## dissociation of one N(CH<sub>3</sub>)<sub>2</sub> ligand from adsorbed Al(N(CH<sub>3</sub>)<sub>2</sub>)3, giving Al(N(CH<sub>3</sub>)<sub>2</sub>)2* and N(CH<sub>3</sub>)<sub>2</sub>*, on Al-terminated RuAl(100) at an Ru precoverage of 22.3 nm⁻², 1.61 nm² of surface per periodic cell
optB88-vdW//rev-vdW-DF2 results
remark: the same calculation in rev-vdW-DF2 missed its lab check on clean surfaces' barriers; the program warned about an electronic state; the search may have missed a lower arrangement of the layer
activation energy from the adsorbed reactant: 0.73 eV
transition-state energy referenced to the vapour-phase reactant: -3.75 eV
ΔE<sub>a</sub>,app (covered − clean), with gas-phase reference states: -1.48 eV

## monoclinic ZrO2 (P21/c), S on O's site, charge -1, spin 1/2, on the O site with 3 Zr at a mean 2.09 Å, about C1 symmetry, nucleus: Zr with 6 O at 2.15 to 2.29 Å and 1 S at 2.42 Å, with the most spin
HSE06 hybrid DFT results
remark: hardly checked against measurements for such a metal; much of the isotropic part may be the PAW potential's error; the isotropic part is numerically unsure by about 3 MHz; the orbital term is left out, and may be large; the isotropic part lacks core polarization
⁹¹Zr principal hyperfine coupling constant of smallest magnitude: 39.0 MHz
intermediate-magnitude principal value of the ⁹¹Zr hyperfine tensor: 57.6 MHz
zirconium-91 principal hyperfine coupling (largest in magnitude): 77.4 MHz

## amorphous ternary oxide containing indium and gallium in a mole ratio of 1 to 2, O atom (bonded to 1 In and 2 Ga at 1.90 to 2.10 Å), quenched sample no. 4, free of defects
HSE06 on r2SCAN geometries results
remark: such values missed their lab check; a learned potential made the glass
C_Q (e²qQ/h) of ¹⁷O: 5.51 MHz

## initially bare TiN(100), after adding 8.4 O per nm², one impact of a neutral 25 eV Ar atom, incident along the normal, aimed at a point 0.1 Å from the highest Ti atom, on a line that passes 0.10 Å from Ti at the top and 1.90 Å from O 0.2 Å above the top, slab at 0 K, depths below the host's highest atom, negative above it
r2SCAN molecular dynamics results
remark: one trajectory, not a mean
distance between the projectile and the closest atom at time 44.8 fs: 2.45 Å
distance between the projectile and the closest atom at time 63.7 fs: 2.92 Å
distance between the projectile and the closest atom at time 82 fs: 3.53 Å

## β-Si<sub>3</sub>N<sub>4</sub>(0001) with 6.0 NH<sub>2</sub>/nm² and 6.0 NH/nm², band of the symmetric N-H stretch of weakly hydrogen-bonded NH2 bonded to Si (2 modes per cell) at the reacting site after the step N-H* + SiPh(OMe)3 → N-SiPh(OMe)2* + MeOH, cell covering 1.5 square nanometres
DFT (PBEsol) results
remark: such values missed their lab check in r2SCAN+rVV10; the product may have lower forms
intensity-weighted ⟨ν̃_harm⟩: 3365 cm-1

## monoclinic hafnium oxide, defect pair of a Cu interstitial and a substitutional S impurity at the O site, charge +1, on the O site with 3 Hf at 2.04 to 2.14 Å, atom: S with 1 Cu at 2.20 Å, 5 Hf at 2.41 to 3.16 Å and 5 O at 2.66 to 2.85 Å, part of the defect
r2SCAN ΔSCF results
remark: such values missed their lab check, which had only other elements
S 2p core-level shift with respect to S_O in the 0 charge state: 0.78 eV
S 2p BE shift due to initial-state effects, relative to the S-on-O defect at q = 0: 0.84 eV
S 2p XPS shift due to final-state effects (referenced to sulfur substituting for oxygen in the 0 charge state): -0.06 eV

## gaseous SH(NEt2), name: (diethylamido)hydridosulfur
binary-encounter-Bethe (BEB) theory on G0W0 levels//ωB97X-D3(BJ) results
remark: not checked against measurements
electron-impact ionisation rate coefficient for Maxwellian electrons at kT = 2 eV: 5.2e-16 m³/s
electron-impact ionisation rate coefficient for Maxwellian electrons at kT = 3 eV: 4e-15 m³/s
electron-impact ionisation rate coefficient for Maxwellian electrons at kT = 5 eV: 2.5e-14 m³/s
electron-impact ionisation rate coefficient for Maxwellian electrons at kT = 10 eV: 1.3e-13 m³/s

## (101)-oriented alpha-cristobalite SiO<sub>2</sub> with a silanol number of 4.9 OH/nm2 (all single silanols), reaction O-AlMe2* + Me2NNH2 → O-AlMe(NHNMe2)* + CH4 (co-reactant's ligand exchange; following O-H* + AlMe3 → O-AlMe2* + CH4; the grafted Al is bonded to one O and one OH of the surface), calculated in a cell of 1.63 square nanometers
HSE06-D3(BJ)//r2SCAN+rVV10 results
remark: not checked against measurements; includes a rearrangement of the surface
reactant E<sub>ad</sub> (negative for exothermic adsorption): -1.21 eV

## AbA–BcB–CaC–BcB–CaC–BcB-stacked 6-layer WS<sub>2</sub> slab, stacking sequence read from the bottom up, capital letters denote anions
r2SCAN+rVV10 results
vertical distance between the adjacent surface atomic planes of layers 1 and 2, counted from the bottom: 3.130 Å
vertical distance between the adjacent surface atomic planes of layers 2 and 3, counted from the bottom: 3.119 Å
vertical distance between the adjacent surface atomic planes of layers 3 and 4, counted from the bottom: 3.117 Å
vertical distance between the adjacent surface atomic planes of layers 4 and 5, counted from the bottom: 3.118 Å
vertical distance between the adjacent surface atomic planes of layers 5 and 6, counted from the bottom: 3.129 Å

## isolated Al_ad on W(110) (biaxial tension, ε = 3%)
r2SCAN+rVV10 results
shortest interatomic distance to W at the equilibrium adsorption site (lowest in energy): 2.55 Å
elevation above the unadsorbed surface's outermost atom at the energetically lowest site: 1.86 Å
Bader charge at the most stable site: 0.76 e
absolute Hirshfeld spin moment of the adatom at its most stable site: 0.00 μB

## Hf-for-Ru substitution in amorphous Ru<sub>37</sub>Ta<sub>37</sub>N<sub>26</sub>, avg. over sites
RPBE on r2SCAN geometries results
remark: not checked against measurements; a learned potential made the glass; some hops differ from the host atom's; only 1 site gave a value; sites were chosen for an easy hop of the host's atom
binding energy to a neighboring Ru vacancy (positive = attractive): -0.20 eV

## SiO<sub>2</sub>/4H-SiC(11-20), C atom (bonded to 1 C at 1.58 Å and 3 Si at 1.89 to 1.96 Å; 1.7 Å from the defect's centre; 3.7 Å into the 4H-SiC from the interface) at a Si vacancy (charge -1; spin moment 1 μB; 2.2 Å into the 4H-SiC from the interface) in a stack
r2SCAN ΔSCF on HSE06 geometries results
remark: atoms' shifts narrowly missed their lab check; one small model of the interface; the mean of any spin-split line; includes a wider rearrangement of the stack; atoms move off their sites
C 1s XPS peak shift toward higher binding energy relative to the mean line inside defect-free 4H-SiC: 0.45 eV

## H/Si(100)-(2×1) at 1 ML coverage (one H on each dimerized Si), band of the antisymmetric C-H stretch of CH3 bonded to N (the lower in wavenumber of 2 such; 2 modes per cell) at the reacting site after the step Si-H* + Mo(NtBu)2(NMe2)2 → Si-Mo(NtBu)2(NMe2)* + HNMe2, cell covering 1.2 square nanometres
r2SCAN+rVV10 results
remark: not checked against measurements; the product may have lower forms
IR intensity per cell from the dynamic dipole normal to the surface: 17 km/mol

## single F adatom on bare rutile TiO2(110)
rev-vdW-DF2 results
remark: not checked against measurements; depends on the slab's thickness
adatom binding energy relative to the free atom (negative = bound): -2.918 eV

## substitutional scandium impurity on a host site 4.6 Å below the stepped (211) face of iridium
rev-vdW-DF2 results
perpendicular height of scandium measured from the outermost atoms of the clean surface: -4.58 Å
Sc displacement from the ideal lattice site: 0.02 Å
shortest d(Sc–Ir): 2.73 Å
Bader charge on Sc: 1.45 e
max. host atom displacement: 0.06 Å

## decomposition step of surface-bound cyclic CCCHCHCHCH to cyclic CCCCHCHCH plus adsorbed H on Rh(100)
optB88-vdW//rev-vdW-DF2 results
remark: not checked against measurements
energy of reaction with all species adsorbed separately: 1.22 eV

## reaction Ni(tmeda)Cl2* → NiCl2* + tmeda* on Ni/Si-terminated NiSi(111) precovered with 5.2 Cl per nm², 1.54 nm² cell, tmeda: tetramethylethylenediamine
RPBE//rev-vdW-DF2 results
remark: the layer rearranges into a higher form than its reference, and a lower one may exist; the search may have missed a lower arrangement of the layer; the path may rise further; only an estimate, as no saddle converged; may be bound too weakly, as this method favours another spin; the reactant is unbound in this method, so this means little
activation energy from the adsorbed reactant: 0.64 eV

## an O vacancy near the interface of SiO2 on relaxed Si0.5Ge0.5(001), 0.1 Å into the Si0.5Ge0.5 from interface 1, total charge 0, reaction: Si-Si + H2 → Si-H + H-Si
r2SCAN meta-GGA results
remark: one path at one site in one model; not checked against measurements
apparent activation energy relative to the separated neutral site and gas-phase H<sub>2</sub>: 2.20 eV
E<sub>FS</sub> relative to neutral site + H<sub>2</sub>(g): 0.47 eV

## hydroxylated α-Al2O3(0001), with 15.3 bridging OH per nm², band of the O-H stretch of hydrogen-bonded OH bonded to two Al (the higher in wavenumber of 2 such; 3 modes per cell) at the reacting site after the step O-H* + Si(nPr)Cl3 → O-Si(nPr)Cl2* + HCl, 1.4 nm² cell
r2SCAN+rVV10 results
remark: not checked against measurements; the product may have lower forms
IR intensity per cell from the dynamic dipole normal to the surface: 200 km/mol

## amorphous ternary oxide containing indium and zinc in a mole ratio of 2 to 1, O atom (neighbours In at 2.00 Å (which has 4 O), In at 2.12 Å (6 O), In at 2.16 Å (6 O); 2.0 Å from the defect) at an O vacancy (charge +2; the missing O was bonded to 3 In and 1 Zn; nearest metals In at 2.0 Å, Zn at 2.4 Å, In at 2.5 Å, In at 2.6 Å and Zn at 3.2 Å)
LAK on r2SCAN geometries results
remark: such values missed their lab check; a learned potential made the glass
C_Q (e²qQ/h) of ¹⁷O: 4.90 MHz
asymmetry parameter η of the electric field gradient tensor: 0.86

## amorphous Ga-Zn oxide (Ga:Zn = 1:1), O atom (bonded to 1 Ga and 3 Zn; 2.42 Å from the defect) at interstitial H (charge -1; as H on metal; nearest metals Zn at 1.7 Å, Ga at 1.8 Å, Zn at 2.6 Å, Ga at 2.7 Å and Zn at 2.7 Å)
r2SCAN meta-GGA results
remark: not checked against measurements; a learned potential made the glass; usually not the lowest form at this charge; without the cell's charged background, about 0.2 eV higher per unit of positive charge; with the core hole its sign may differ
ΔE<sub>B</sub>(O 1s, initial state) with respect to the pristine-film O average: 0.22 eV
ΔE<sub>B</sub>(O 1s, initial state) with respect to the same site in the defect-free cell: -0.39 eV

## HfSiO4 (I41/amd), Si on Hf's site, net spin 1 μB at charge -1 and 0 μB at charge -2
HISS results
remark: such values missed their lab check
Franck–Condon shift d<sub>FC</sub> in charge state -1, from the geometry of charge state -2: 1.74 eV
Huang–Rhys factor in charge state -1, starting from the geometry of charge state -2: 30
effective phonon energy ħΩ in charge state -1, along the -1/-2 configuration coordinate: 53 meV
Franck–Condon shift d<sub>FC</sub> in charge state -2, from the geometry of charge state -1: 1.61 eV
Huang–Rhys factor in charge state -2, starting from the geometry of charge state -1: 34
effective phonon energy ħΩ in charge state -2, along the -1/-2 configuration coordinate: 43 meV

## CH<sub>3</sub>CH<sub>2</sub>NCH<sub>2</sub> on Al-terminated Ni<sub>2</sub>Al<sub>3</sub>(10-11)
rev-vdW-DF2 results
remark: this method missed its lab check
binding energy to the surface (negative if bound): -2.57 eV
formation energy (gas-phase references: CH<sub>4</sub>, NH<sub>3</sub>, H<sub>2</sub>): 1.10 eV

## La<sub>2</sub>O<sub>3</sub>(0001) (hexagonal, hydroxylated, 10.0 OH/nm²), band of the antisymmetric C-H stretch of CH3 bonded to Si (6 modes per cell) at the reacting site after the step O-H* + SiMe3(NMe2) → O-SiMe3* + HNMe2, cell covering 1.2 square nanometres
DFT (PBEsol) results
remark: one of several forms of this termination; the product may have lower forms
average length of the bonds undergoing the stretching vibration: 1.105 Å